Compound	Space group	Case	Method	Work function [eV]
CaPtGa	Pnma	(010) surface, 8.8 Å film	r2SCAN+rVV10+SOC	3.6
orthorhombic Co$_{2}$MnWP$_{2}$(100) slab	Pmn2$_{1}$	7.1-Å-thick slab	DFT-PBEsol	4.8
SnPbTl$_{2}$Te$_{4}$	-	(100) slab, thickness ≈ 7 Å, indexed as {0001} in the underlying hexagonal cell, In substituted for the outermost Tl	DFT-PBEsol	4.4
MnBi	P63/mmc	(10-10) surface, 7.3 Å film	DFT-PBEsol	4.4